First-principles data

r²SCAN+rVV10 on rescaled rev-vdW-DF2 geometries predicts that interstitial C in the Mo(110) subsurface (1.8 C/nm², most stable site at a depth of 2.15–4.3 Å) (remark: the same calculation in rev-vdW-DF2 missed its lab check on pure metals) has an E_abs (C reference: CH4(g) − 2 H2(g), exothermic if < 0) of 2.54 eV and an energy relative to adsorbed C of 1.39 eV. r²SCAN+rVV10 on rescaled rev-vdW-DF2 geometries gives subsurface Cl interstitial at the Si-terminated NiSi2(111) surface (2.0 Cl/nm², most stable site at a depth of 2.58–5.16 Å) (remark: the same calculation in rev-vdW-DF2 missed its lab check on pure metals; a whole plane shifted sideways, so it may depend on the slab's size) a solution energy E_sol of Cl relative to HCl(g) − ½ H2(g) (E_sol < 0 exothermic) of 6.15 eV and an energy relative to adsorbed Cl of 7.56 eV. BEEF-vdW on rescaled rev-vdW-DF2 geometries predicts that interstitial P in the Al(111) subsurface (2.0 P/nm², most stable site at a depth of 2.15–4.3 Å) (remark: the same calculation in rev-vdW-DF2 missed its lab check on pure metals; a host atom moved far off its site; metastable, as a structure with a displaced host atom lies lower) has an absorption energy of P relative to PH3(g) − 3/2 H2(g) (negative = exothermic) of 1.34 eV and an energy relative to adsorbed P of 2.31 eV. BEEF-vdW on rescaled rev-vdW-DF2 geometries gives subsurface interstitial P under the Al-terminated γ-TiAl(110) surface (indices of the four-atom cell, 1.5 P atoms/nm², most stable site 2.15 to 5 Å deep) (remark: the same calculation in rev-vdW-DF2 missed its lab check on pure metals; metastable, as a structure with a displaced host atom lies over 1 eV lower) an absorption energy of P relative to PH3(g) − 3/2 H2(g) (negative = exothermic) of 1.12 eV and an energy relative to adsorbed P of 2.53 eV. r²SCAN+rVV10 on rescaled rev-vdW-DF2 geometries gives subsurface H interstitial at the Al-terminated RuAl(100) surface (1.4 × 10¹⁴ H atoms/cm², most stable position down to a depth of 2.15 Å) (remark: the same calculation in rev-vdW-DF2 missed its lab check on pure metals; has an imaginary mode, so a lower structure may lie near) an absorption energy of H relative to ½ H2(g) (negative = exothermic) of 0.44 eV and an energy relative to adsorbed H of 0.65 eV. rev-vdW-DF2 predicts that interstitial oxygen just below the Ni/Si-terminated (111) surface of NiSi (axes b < a < c, 1.3 O atoms/nm², most stable site 2.15 to 4.3 Å deep) (remark: this method missed its lab check on pure metals) has an O incorporation energy referenced to gaseous H2O minus H2 (negative means exothermic) of 1.78 eV and an energy relative to adsorbed O of 3.11 eV. r²SCAN+rVV10 on rescaled rev-vdW-DF2 geometries gives interstitial fluorine just below the silicon-terminated (112) surface of tetragonal MoSi2 (1.2 × 10¹⁴ F atoms/cm², most stable position down to a depth of 2.15 Å) (remark: the same calculation in rev-vdW-DF2 missed its lab check on pure metals; a host atom moved far off its site) a solution energy E_sol of F relative to HF(g) − ½ H2(g) (E_sol < 0 exothermic) of 2.21 eV and an energy relative to adsorbed F of 4.13 eV. r²SCAN+rVV10 on rescaled rev-vdW-DF2 geometries predicts that subsurface O interstitial at the Si-terminated IrSi(011) surface (axes b < a < c, 1.3 O atoms/nm², most stable site up to 2.15 Å deep) (remark: the same calculation in rev-vdW-DF2 missed its lab check on pure metals) has an O incorporation energy referenced to gaseous H2O minus H2 (negative means exothermic) of 1.94 eV and an energy relative to adsorbed O of 1.92 eV. r²SCAN+rVV10 on rescaled rev-vdW-DF2 geometries gives interstitial Cl in the Ru(0001) subsurface (1.7 Cl/nm², most stable site at a depth of 2.15–4.3 Å) (remark: the same calculation in rev-vdW-DF2 missed its lab check on pure metals; metastable, as a structure with a displaced host atom lies over 1 eV lower) a solution energy E_sol of Cl relative to HCl(g) − ½ H2(g) (E_sol < 0 exothermic) of 7.58 eV and an energy relative to adsorbed Cl of 9.37 eV. r²SCAN+rVV10 on rescaled rev-vdW-DF2 geometries gives interstitial N in the Rh(100) subsurface (1.7 × 10¹⁴ N atoms/cm², most stable position down to a depth of 2.15 Å) (remark: the same calculation in rev-vdW-DF2 missed its lab check on pure metals) an absorption energy of N relative to NH3(g) − 3/2 H2(g) (negative = exothermic) of 1.92 eV and an energy relative to adsorbed N of 1.61 eV. r²SCAN+rVV10 on rescaled rev-vdW-DF2 geometries predicts that O at a subsurface interstitial site of Al-terminated θ-CuAl2(001) (1.4 O/nm², most stable site at a depth of 2.15–5 Å) (remark: the same calculation in rev-vdW-DF2 missed its lab check on pure metals) has an O incorporation energy referenced to gaseous H2O minus H2 (negative means exothermic) of -1.44 eV and an energy relative to adsorbed O of 0.83 eV. r²SCAN+rVV10 on rescaled rev-vdW-DF2 geometries predicts that subsurface O interstitial at the Si-terminated TaSi2(10-12) surface (1.0 × 10¹⁴ O atoms/cm², most stable position down to a depth of 2.15 Å) (remark: the same calculation in rev-vdW-DF2 missed its lab check on pure metals) has an O incorporation energy referenced to gaseous H2O minus H2 (negative means exothermic) of 0.98 eV and an energy relative to adsorbed O of 2.57 eV.